DFT results

B3ON2F (Cc) was studied in r2SCAN+rVV10, where its ΔEf equals -2.0 eV/atom. Within r2SCAN meta-GGA, Ni2Cu6O7 (Fm-3m) is found to have a ΔEf of -0.7 eV/atom. Within r2SCAN meta-GGA, RuBaO4 (I4_1/amd) is found to have a ΔEf of -1.8 eV/atom. IrAgS2 (R3m) was studied in r2SCAN meta-GGA, where its ΔEf equals -0.3 eV/atom. Within r2SCAN+rVV10, NaTh2Ga2Ge2N2 (P-3m1) is found to have a ΔEf of -1.0 eV/atom. Na3Bi3Se4S2 (P-3m1) was studied in r2SCAN+rVV10, where its ΔEf equals -0.9 eV/atom. Within r2SCAN meta-GGA, BiNi4Ta (P4/nmm) is found to have a ΔEf of -0.2 eV/atom. MoSb2O14S2 (R-3) was studied in r2SCAN+rVV10, where its ΔEf equals -1.5 eV/atom. Dy2Ru2GaSi3 (P21/m) was studied in DFT (PBEsol), where its ΔEf equals -0.8 eV/atom. Within r2SCAN meta-GGA, Sr29La2O32 (C2/m) is found to have a ΔEf of -3.0 eV/atom. NdRb3Sb2O6 (P-3m1) was studied in r2SCAN meta-GGA, where its ΔEf equals -2.1 eV/atom. ThGa2I6 (P2_1/c) was studied in r2SCAN+rVV10, where its ΔEf equals -0.9 eV/atom. Within r2SCAN+rVV10, GaCl2F (Ama2) is found to have a ΔEf of -1.8 eV/atom. MoZrSc2N4 (P2/c) was studied in r2SCAN meta-GGA, where its ΔEf equals -1.7 eV/atom. Hf5Y2La3N10 (R3m) was studied in r2SCAN meta-GGA, where its ΔEf equals -1.9 eV/atom. Within r2SCAN meta-GGA, PbTi2O (Cmcm) is found to have a ΔEf of -1.3 eV/atom. Within r2SCAN meta-GGA, Ba3V6O19 (P1) is found to have a ΔEf of -2.7 eV/atom. As measured, Zn2SiO4 (R-3) has a formation enthalpy of -1636.7 kJ/mol (298 K). Zn2SiO4 (R-3) was studied in r2SCAN meta-GGA, where its ΔEf equals -2.3 eV/atom. Within r2SCAN+rVV10, TaAgF8 (Pbcn) is found to have a ΔEf of -2.5 eV/atom. When AlRu (Pm-3m) is measured, the formation enthalpy is -120 kJ/mol, or -0.64 eV/atom. CsCl-type AlRu was studied in r2SCAN+rVV10, where its ΔEf equals -0.7 eV/atom. Ti8C2N3 (R-3m) was studied in r2SCAN meta-GGA, where its ΔEf equals -1.3 eV/atom. Within r2SCAN meta-GGA, Ca3GeO (Pnma) is found to have a ΔEf of -1.7 eV/atom. Within r2SCAN+rVV10, Hg3GaAsTeF4 (P3m1) is found to have a ΔEf of -1.5 eV/atom. Within r2SCAN+rVV10, Be3BPON4 (P21) is found to have a ΔEf of -1.6 eV/atom. V2Al3Sm3O12 (Ia-3d) was studied in r2SCAN meta-GGA, where its ΔEf equals -3.4 eV/atom. Within r2SCAN+U, orthorhombic YMnO3 (Pnma) is found to have a ΔEf of -3.0 eV/atom. Pt3FeSb3As3Te2 (P2_1) was studied in r2SCAN+rVV10, where its ΔEf equals -0.4 eV/atom. Within r2SCAN meta-GGA, zircon-type ScVO4 (I41/amd) is found to have a ΔEf of -3.1 eV/atom. SnMgK2S4 (I-42m) was studied in r2SCAN+rVV10, where its ΔEf equals -1.3 eV/atom. Experimentally, BaC2 (I4/mmm) has a formation enthalpy of -18 kcal/mol (298 K). BaC2 (R-3m) was studied in HSE06+D3, where its ΔEf equals 0.0 eV/atom. Within r2SCANh, Li12Ge2S5 (R-3m) is found to have a ΔEf of -1.3 eV/atom. Within r2SCAN meta-GGA, Ru4AlSi3 (P4/mmm) is found to have a ΔEf of -0.7 eV/atom.